Computed values

TaO2 [#88], evaluated at temperature T = 300 K
functional: r²SCAN
median mean free path of heat carriers: 43 nm
median group speed of heat-conducting phonon modes: 2.7 km s⁻¹
τ_median of heat-conducting phonons: 14 ps

SmBi2O4Cl [#123], evaluated at temperature T = 600 K
functional: r²SCAN
median mean free path of heat carriers: 11 nm
median group speed of heat-conducting phonon modes: 2.2 km s⁻¹
τ_median of heat-conducting phonons: 5.8 ps

ZnNiGeO4 [#91], evaluated at temperature T = 300 K
functional: r2SCAN+U
median mean free path of heat carriers: 180 nm
median group speed of heat-conducting phonon modes: 3.7 km s⁻¹
τ_median of heat-conducting phonons: 36 ps

Co3B7O13I [#161], evaluated at temperature T = 600 K
functional: r2SCAN+U
median mean free path of heat carriers: 23 nm
median group speed of heat-conducting phonon modes: 3.3 km s⁻¹
τ_median of heat-conducting phonons: 8.3 ps